Computed values

* Pb3La5I (space group P6_3/mcm, no. 193): r²SCAN density 7.89 g/cm³, energy above competing phases -12 meV/atom, cohesive energy 4.22 eV/atom, states at Fermi level 0.43 per eV per atom
* SnAgF6 (space group P-1, no. 2): r2SCAN+rVV10 net magnetic moment 0.00 μB/atom
* AlNi2NaO6 (space group P312, no. 149): r2SCAN+rVV10 net magnetic moment 0.00 μB/atom
* MnSc2O4 (space group Fd-3m): r2SCAN+U formation energy -3.38 eV/atom
* Be4PO2N3 (space group Cmc2_1, no. 36): HSE calculated least direct gap 7.37 eV
* TiAlAc2O6 (space group I4/mmm, no. 139): HSE formation energy -3.39 eV/atom
* Zn8Zr4La (space group P6/mmm, no. 191): r²SCAN formation energy -0.31 eV/atom
* Cu3MnGe2 (space group P-3m1, no. 164): r2SCAN+rVV10 largest atomic moment 3.67 μB, magnetisation 0.00 T, size of the spin polarisation at Fermi level 0.0 %, lead of parallel spins over the best other order -44.4 meV per magnetic atom
* NaLi3Pt2Bi2 (space group R3m): r²SCAN density 9.53 g/cm³, cohesive energy 3.22 eV/atom, states at Fermi level 0.29 per eV per atom
* Ta2BaSe4 (space group Pmm2, no. 25), spin polarisation off: r²SCAN calculated band gap 0.60 eV
* PaTlSe3 (space group Pm-3m, no. 221): r2SCAN+rVV10 density 6.92 g/cm³, energy above competing phases 62 meV/atom, cohesive energy 4.61 eV/atom
* ScTaFe2 (space group Fm-3m): r2SCAN+rVV10 net magnetic moment 0.00 μB/atom